Calculated properties

Formula & Space group & System & Functional & Remark & Result \\
\hline
ordered BeSe$_{0.5}$S$_{0.5}$ & No. 160 & temperature: 300 & Boltzmann equation in PET-MAD, on a structure that the potential relaxed and DFT didn't & - & mean LTC at room temperature (phonon Boltzmann equation, machine-learned force field) 74.00 W/m-K; highest principal lattice thermal conductivity at room temperature from the Peierls–Boltzmann equation with a machine-learned force field 83.89 W/m-K; phonon thermal conductivity κ$_{ph}$ in the direction where it is lowest, from the Boltzmann equation with an ML potential at room temperature 54.23 W/m-K; max/min LTC anisotropy at room temperature (MLIP-BTE) 1.55; average lattice thermal conductivity without isotope scattering at room temperature from the Boltzmann transport equation with a machine-learned interatomic potential 100.51 W/m-K; phonon ⟨Γ/ω⟩ at room temperature (MLIP, BTE) 0.28 % \\
Ba$_4$PdAs$_2$ & No. 122 & (211) surface plane & r2SCAN+rVV10 & perhaps lowered by a distortion & surface energy γ 0.66 J/m² \\
Cs$_3$As$_6$P & No. 76 & - & r2SCAN+rVV10 & - & bulk modulus B$_0$ 13 GPa \\
Na$_2$Cd$_3$SnO$_6$ & No. 151 & - & r²SCAN & - & crystal density 6.64 g/cm³; signed distance to the hull of all other phases (positive above) 33 meV per atom; crystal binding energy relative to isolated atoms 3.70 eV per atom \\
BaCu$_4$Al$_4$ & No. 139 & (100) surface plane & r²SCAN & - & electron work function 3.57 eV \\
Gd8Sc8W7TeO48 & P1 & - & r2SCAN with the gap of HSE06, with independent particles & - & 193 nm k value of the film 1.12; n$_{film}$(193 nm) 2.18 \\
Zn3InNS3 & R3m & - & HSE & - & HSE06 minimum same-k energy spacing from the lowest conduction band to the next near the conduction band minimum (up to 5 eV) 2.68 eV \\
Hf$_2$ZnN & No. 194 & - & r²SCAN & - & net magnetic moment μ 0.00 μB per atom \\